compound & symmetry & case & theory & strain energy per atom [meV per atom] & average of the two in-plane principal stresses (tension taken as positive) [GPa] \\
\hline
trigonal GaAlBAs₃ & P3m1 & (0001) in-plane biaxial strain of +1.5% & SOGGA11 & 4.529 & 2.444 \\
ilmenite LiNbO₃ & - & (0001) in-plane biaxial strain of -0.5% & DFT-r2SCAN & 0.573 & -1.672 \\
trigonal Al₂B₆N₅P₃ & P3m1 & (0001) in-plane biaxial strain of -3% & PET-OMAD-S (machine-learned potential) & 24.52 & -14.47 \\
tetragonal In₄As₂PSb & I4̄ & (001) in-plane biaxial strain of -1% & PET-MAD-S 1.6 (machine-learned potential) & 1.217 & -0.671 \\